Compound	System	Method	Remark	Result
initially bare ZrN(100) after substitution of 1.2 N per nm², each by 2 O	removal of one surface atom as ZrO2(g), 0.84 nm² surface cell	r2SCAN+rVV10	not checked against measurements; an upper bound	removal energy (at the easiest site found, with any ligands taken from the surface) 9.18 eV
a-Y2Si2O7	reaction Si-O + HF → Si-F + H-O of one molecule with one Si-O bond, initial adsorbate-free structure, one representative bond, r = 1.64 Å, attacked atom Si (neighbors O ×4), leaving atom O (neighbors Si ×2, bond angle 134°)	r2SCAN+rVV10	a learned potential made the glass	Bader charge of the attacked Si 3.22 e; Bader charge of the leaving O -1.64 e